Calculated properties

* Ag₃Au₃Sn₂ (P6̄m2): PBEsol formation energy per atom -0.07 eV per atom
* TiSe₂ (I4̄2d): LAK (remark: doubtful: it includes the strain energy of another functional's geometry) formation energy per atom -0.97 eV per atom
* ScVSi₂ (Pmn2₁): LDA (remark: doubtful: it includes the strain energy of another functional's geometry) formation energy per atom -0.66 eV per atom
* HfCoNi (Imma), 1 + 1 superlattice: PBEsol (remark: doubtful: it includes the strain energy of another functional's geometry) formation energy per atom -0.43 eV per atom
* In₂Ga₂SSe₃ (P3m1): PBE+D3(BJ) formation energy per atom -0.53 eV per atom
* NaAgO (P4/mmm), 2 + 2 superlattice: PBE+D3 formation energy per atom -0.58 eV per atom
* PrSbTe (P4/nmm): PET-OMat-S (machine-learned potential) formation energy per atom -1.19 eV per atom
* Ge₂NbSiC₂Sn₂ (P3m1), 1 + 1 superlattice: r²SCAN+rVV10 (remark: doubtful: it includes the strain energy of another functional's geometry) formation energy per atom 0.53 eV per atom